Computed values

We ran HSE06-D3(BJ) on r2SCAN+rVV10 geometries on one Ar atom on free-standing pristine monolayer h-BN (at the transition state for passing through) (remark: bonds of the sheet break open) and found that its calculated gap between the highest occupied and lowest unoccupied states at Γ for a sheet supercell of 72 atoms is 3.68 eV.

When one N2 molecule on free-standing monolayer h-BN with a ten-atom hole (two fused rings) whose 8 rim atoms each carry one H (the relaxed defect's two sides differ, and one is called the upper, in its physisorption well on the upper side) is calculated with HSE06-D3(BJ) on r2SCAN+rVV10 geometries, the calculated gap between the highest occupied and lowest unoccupied states at Γ for a sheet supercell of 94 atoms is 5.34 eV.